{"formula": "cubic Rh₂FeAl", "sg": "Fm-3m", "xc": "DFT-PBEsol", "current-weighted carrier mean free path ℓ (300 K) [nm]": 48, "spin polarisation of the current towards the majority spin [%]": 96}